PET-OMAD-S (machine-learned potential) run on Al3P2As (Imm2), +1.6% biaxial strain in the (001) plane finished: volume per atom = 21.5 Å³/atom
SevenNet-l3i5 (machine-learned potential) run on gamma-H2CdO2, +3% biaxial strain parallel to (001), zero out-of-plane strain finished: strain energy = 6.435 meV atom⁻¹, mean in-plane stress (negative in compression) = 2.979 GPa
GW (G₀W₀@HSE06) run on TiSi2O6 (C2, No. 5) finished: calculated bandgap = 8.05 eV
MACE-MPA-0 (machine-learned potential) run on LiAgO (Cmmm, No. 65) finished: Debye temperature from elastic constants = 364.2 K